Computed values

## a-InGaZnO<sub>4</sub> cooled at a rate of 270 × 10¹² K/s, O atom (bonded to 1 In and 2 Ga; 3.59 Å from the defect) at interstitial H (charge -1; as a hydroxyl; nearest metals Ga at 2.3 Å, Ga at 2.8 Å, In at 3.3 Å, In at 3.3 Å and In at 3.6 Å)
DFT-r2SCAN results
remark: not checked against measurements; a learned potential made the glass; metals trap two of the electrons, and in HSE06 such forms are almost never as stable as charge +1; without the cell's charged background, about 0.2 eV higher per unit of positive charge; with the core hole its sign may differ
ΔE<sub>B</sub>(O 1s, initial state) with respect to the pristine-film O average: 0.39 eV
ΔE<sub>B</sub>(O 1s, initial state) with respect to the same site in the defect-free cell: -0.02 eV